Calculated properties

Task: estimate the vdW-DF-cx result for Al3B3N3SbP2 (No. 189) (remark: doubtful).
Answer: density of states within about 0.4 eV of the Fermi level 0.056 states/eV per atom

Q: What does LAK give for Mo_W in TaW (No. 65) (doped with 25% molybdenum)?
A: The density of states within about 0.4 eV of the Fermi level is 0.710 states/eV per atom.

Task: estimate the DFT-PBEsol result for ZrTiSi2 (No. 26).
Answer: density of states within about 0.4 eV of the Fermi level 0.370 states/eV per atom

Q: What does DFT-PBE give for L1₂-ordered AgPd3?
A: The density of states within about 0.4 eV of the Fermi level is 0.931 states/eV per atom.

Q: What does DFT (r2SCAN) give for Nb2WV3C3 (No. 146) (remark: doubtful: the average over energy may be far from the value at the Fermi level itself, and can even change the other way)?
A: The density of states within about 0.4 eV of the Fermi level is 0.471 states/eV per atom.

Task: estimate the PW91 result for Zr_Hf in rock-salt hafnium(IV) carbide (on 1 of 16 sublattice sites) (remark: doubtful).
Answer: density of states within about 0.4 eV of the Fermi level 0.140 states/eV per atom

Task: estimate the optB86b-vdW result for PtCuAl4 (No. 166).
Answer: density of states within about 0.4 eV of the Fermi level 0.350 states/eV per atom

Q: What does optB88-vdW give for neutral Va_Ti (next to 6 Se) in TiSeS (No. 164) (24-atom simulation cell)?
A: The density of states within about 0.4 eV of the Fermi level is 0.449 states/eV per atom.

Q: What does r2SCAN+rVV10 give for SnMoSe2S2 (No. 6)?
A: The density of states within about 0.4 eV of the Fermi level is 0.248 states/eV per atom.

Task: estimate the DFT (LDA) result for Ga_Ge in germanium (on 1 of 32 sublattice sites).
Answer: density of states within about 0.4 eV of the Fermi level 0.138 states/eV per atom

Q: What does WC give for neutral Va_V in VTaNbC3 (No. 156) (24-atom simulation cell)?
A: The density of states within about 0.4 eV of the Fermi level is 0.331 states/eV per atom.

Q: What does GFN1-xTB (tight binding) give for a neutral Se interstitial in 1T-PtSe2 (P-3m1) (under +1.6% of biaxial strain in the (0001) plane, 27-atom cell)?
A: The density of states within about 0.4 eV of the Fermi level is 0.362 states/eV per atom.

Task: estimate the DFT-PBE result for NiAuIn2 (C2/m).
Answer: density of states within about 0.4 eV of the Fermi level 0.409 states/eV per atom

Q: What does RPBE give for Hf2Ti2AlN3 (No. 194)?
A: The density of states within about 0.4 eV of the Fermi level is 0.281 states/eV per atom.

Task: estimate the DFT-PBE result for Ti2HfCN2 (No. 164).
Answer: density of states within about 0.4 eV of the Fermi level 0.315 states/eV per atom

Q: What does PBE+D3(BJ) give for hcp strontium?
A: The density of states within about 0.4 eV of the Fermi level is 1.416 states/eV per atom.